Calculated properties

crystal	space group	theory	remark	formation energy per atom [eV/atom]
rhombohedral La<sub>5</sub>Y<sub>3</sub>S<sub>8</sub>	R-3m	DFT (PBEsol)	-	-2.2
orthorhombic Ru<sub>2</sub>PtGa<sub>3</sub>	Cmmm	MACE-MPA-0 (machine-learned potential)	-	-0.5
monoclinic Rb<sub>2</sub>ZrCl<sub>4</sub>Br<sub>2</sub>	C2/m	DFT (r2SCAN)	-	-2.2
monoclinic MnCoPt<sub>6</sub>Pd<sub>2</sub>Ni<sub>2</sub>	Pm	DFT (PBEsol)	-	-0.1
NbPt2SeS2Te3	Cm	vdW-DF2	doubtful: it includes the strain energy of another functional's geometry	-0.2
Zr2Ge	P-62m	optB86b-vdW	doubtful: it includes the strain energy of another functional's geometry	-0.7
monoclinic K<sub>2</sub>Na<sub>2</sub>PdPtAs<sub>4</sub>	C2/m	rev-vdW-DF2	doubtful: it includes the strain energy of another functional's geometry	-0.5
monoclinic CaMg<sub>2</sub>Cu<sub>2</sub>	C2/m	DFT (PBEsol)	-	-0.1
monoclinic Mg<sub>5</sub>STe<sub>3</sub>Se	Cm	PET-MAD-S 1.6 (machine-learned potential)	-	-1.3
La2Pt6Zn	P-3m1	PET-MAD-S 1.6 (machine-learned potential)	-	-0.9
tetragonal W<sub>4</sub>Cr<sub>5</sub>	I4/mmm	DFT (PBEsol)	-	0.1
tetragonal dichromium carbide	I4/mcm	DFT (r2SCAN)	-	0.2
trigonal La<sub>3</sub>In<sub>2</sub>Ge	P-3m1	vdW-DF3-opt1	doubtful: it includes the strain energy of another functional's geometry	-0.6
tetragonal In<sub>3</sub>AgGa<sub>4</sub>S<sub>8</sub>	P4/m	DFT (r2SCAN)	-	-0.7
monoclinic In<sub>2</sub>MnHfTiS<sub>6</sub>	C2	AM05	doubtful: it includes the strain energy of another functional's geometry	-0.9
orthorhombic FrLi<sub>2</sub>As	Pmmn	DFT (r2SCAN)	-	-0.7
tetragonal Ti<sub>7</sub>NbMo<sub>2</sub>Ni<sub>2</sub>	I4mm	DFT (PBEsol)	-	-0.1
TaWMoSi6	I4mm	MS-B86bl	doubtful: it includes the strain energy of another functional's geometry	-0.4
Ir8Ag5Rh	Amm2	hybrid DFT (HSE06)	doubtful: it includes the strain energy of another functional's geometry	0.3
tetragonal Na<sub>2</sub>AgCl<sub>3</sub>	I4/mmm	AM05	-	-1.4
trigonal Fe<sub>2</sub>Rh<sub>3</sub>Cu	P-3m1	DFT (PBEsol)	-	0.0
tetragonal Ti<sub>2</sub>RuPtBi<sub>2</sub>	I-42d	DFT (PBEsol)	-	-0.4
monoclinic Na<sub>2</sub>ScSbSe<sub>4</sub>	P2/m	WC	-	-1.1
monoclinic Hf<sub>2</sub>Zr<sub>6</sub>SiCN<sub>4</sub>	C2	DFT (LDA)	doubtful: it includes the strain energy of another functional's geometry	-1.5